Computed values

Crystal, Space group, Functional, Calculated minimum direct band gap [eV]
orthorhombic LuSBr, Pmmn, HSE06, 3.90